Task: estimate the r²SCAN+rVV10 result for the band of the antisymmetric Si-H stretch of SiH3 bonded to Ge (2 modes per cell) at the reacting site after the step SiH4(g) → SiH3* + H* (at neighbouring atoms of two dimers in one row (bare Si and bare Ge)) on clean Si(001)-2×1 (2.4 nm² cell) (remark: not checked against measurements; this method's intensities are noisy on Si and Ge, and weak ones by twofold or more; the product may have lower forms).
Answer: infrared intensity per cell for polarization perpendicular to the surface 11 km/mol

Task: estimate the r²SCAN+rVV10 result for the band of the torsion of OH bonded to Hf (one mode per cell) at the reacting site before the step O-H* + HfBr4 → O-HfBr3* + HBr on hydroxylated monoclinic HfO2(-111), with 2.3 terminal OH and 2.3 bridging OH per nm² (1.3 nm² cell) (remark: not checked against measurements).
Answer: infrared intensity per cell for polarization perpendicular to the surface 52 km/mol